Compound	System	Functional	Remark	Log10 of the binding constant at 25 °C
complex formation equilibrium C3H4N2 + [Co(C3H4N2)(H2O)5]²⁺ ⇌ [Co(C3H4N2)2(H2O)4]²⁺ + H2O in aqueous medium	ligand, in any protonation state: pyrazole	PBE0-D3(BJ)/SMD//B3LYP-D4 with 12 explicit outer waters	the same calculation in ωB97M-V/SMD missed its lab check; the method's mean absolute error on like measurements is 2.2 log units	3.9